DFT results

PBEsol run on ordered Al₀.₅Ga₀.₅As [P4/mmm] finished: density = 5.572 g/cc, avg. NN distance rNN = 2.636 Å, average distance from Al to its 6 nearest neighbors = 2.638 Å, average distance from Ga to its 6 nearest neighbors = 2.638 Å
LDA run on VCrP₂Se₈ [C2], ultrathin sheet, 2-layer slab finished: magnetic moment = 0.39 μB/atom
rSCAN run on TaWCN [Pmm2] finished: density of states within about 0.4 eV of the Fermi energy = 0.088 states/eV per atom
PBE run on zinc-blende AlP [F-43m], (110) surface, 7.7 Å film finished: ionization potential = 5.78 eV
LDA run on TiBi₂AlO₆ (112̄0) [R3̄], 8.3 Å thick film (remark: doubtful: it includes the strain energy of another functional's geometry) finished: E_surf = 1.01 J m⁻²
r2SCAN run on ordered Cd₀.₅Zn₀.₅S (112̄0) [P3m1], 3.9 Å thick film finished: avg. NN distance rNN = 2.306 Å, distance between the top and bottom atomic planes of the slab = 2.539 Å, closest atom–atom distance = 2.252 Å
PET-OMat-S (machine-learned potential) run on ordered Cd₀.₅Zn₀.₅Se₀.₂₅Te₀.₇₅ [Pmm2], neutral antisite tellurium on the selenium sublattice (Te_{Se}), 32-atom simulation cell, with respect to the elemental phases finished: defect formation energy = 0.36 eV
r2SCAN+rVV10 run on MgPbO₂ [P4mm], ultrathin sheet, 2-layer slab finished: calculated energy gap = 2.68 eV
LDA run on ordered Sc₀.₆In₀.₄N [C2/m], lead dopant on a scandium site (Pb_{Sc}) (site 1 of 2), 1/9 substitution (remark: doubtful) finished: total spin moment per cell = 0.015 μB, largest atomic spin magnetic moment = 0.002 μB
PBE run on In2CS [R3m], (11-20) surface, 7.7 Å film finished: E_surf = 0.73 J m⁻²
PBE+D3(BJ) run on HfSn₂S₅Se [P3m1], neutral antisite hafnium on the tin sublattice (Hf_{Sn}) (next to 6 S), 36-atom simulation cell, with respect to the elemental phases finished: defect formation energy = -2.84 eV
PBE run on TiAl₄ (1 0 0) [C2/m], 3.6 Å thick film finished: avg. NN distance rNN = 2.783 Å, distance between the top and bottom atomic planes of the slab = 2.501 Å, closest atom–atom distance = 2.773 Å